| compound | space group | case | method | remark | work function [eV] |
|---|---|---|---|---|---|
| CaIrP | P213 | (001) surface, 6.1 Å film | r2SCAN | - | 3.67 |
| AlSiSrZn2 | No. 107 | (100) surface, 10.6 Å thick film | HSE12s | - | 3.54 |
| Ga3Y | No. 221 | (111) surface, 7.3 Å thick film | PBEsol | - | 4.01 |
| AlGaSc | No. 62 | (001) surface, 7.9 Å thick film | HSE06 | - | 3.33 |
| BiIn4 | No. 12 | (001) surface, 16.5 Å thick film | HSE06 | - | 3.94 |
| iridium diboride (IrB2) | No. 59 | (100) surface, 6.3 Å thick film | r2SCAN | - | 5.16 |
| TiNb10 | C2/m | (001) surface, 12.3 Å film | PBEsol | - | 3.83 |
| AuSi2SrZn | No. 119 | (100) surface, 8.5 Å thick film | HSE06 | - | 3.60 |
| S4SnW | No. 8 | free-standing 2D crystal, 3 layers thick | HSE06 | doubtful: the result may have an error that comes from the set-up or the analysis | 6.12 |
| BiGeSbTe4 | - | Pb_Bi in a sheet, substituted fraction x = 1/4 | LDA | doubtful: the k-mesh, or the interpolation on it, may be too coarse | 5.36 |
| Fe3PdPt2 | - | film with its surfaces parallel to the (101) planes, ~10 Å thick ({301} of the parent tetragonal lattice) | PBEsol | - | 4.66 |
| WNi4 | I4/m | (101) surface, 9.0 Å film | PBEsol | - | 4.85 |
| SrIrNiSb2 | P4/nmm | (100) surface, 9.1 Å film | PBEsol | - | 4.03 |
| Ru2AuAl3 | - | (110) film, about 11 Å thick (on the ordered crystal's own axes), with In for the outermost Al | PBEsol | - | 4.36 |
| BaCuSe3Sn | - | film with its surfaces parallel to the (001) planes, thickness t ≈ 9 Å (ordered-cell indices) | LDA | - | 5.00 |
| In2MgSc3 | - | film with its surfaces parallel to the (110) planes, ≈8 Å thick, In → Tl substitution at the outermost In sites | LDA | - | 4.15 |
| AuHf2Ta | No. 123 | (110) surface, 4.7 Å thick film | r2SCAN | - | 4.05 |
| Sr2Pt2Al3 | C2/m | (001) surface, 19.4 Å film | HISS | - | 3.23 |
| MnRh2Sc | No. 225 | (110) surface, 4.4 Å thick film | PBEsol | - | 4.03 |
| Ag2Co2Cu | - | film with its surfaces parallel to the (001) planes, ~11 Å thick, indexed on the ordered crystal's axes, outermost Ag replaced by Ni | HSE06 | - | 4.06 |
| NbSe5 | No. 63 | free-standing 2D crystal, 3 layers thick | HISS | doubtful | 4.44 |
| Ag3CoCu2 | No. 12 | (100) surface, 12.3 Å thick film | vdW-DF-C09 | - | 4.38 |
| InScSr | No. 129 | (100) surface, 9.8 Å thick film | PBEsol | doubtful | 3.11 |
| CuPt2Zn | No. 166 | (11-20) surface, 6.9 Å thick film | r2SCAN | - | 4.67 |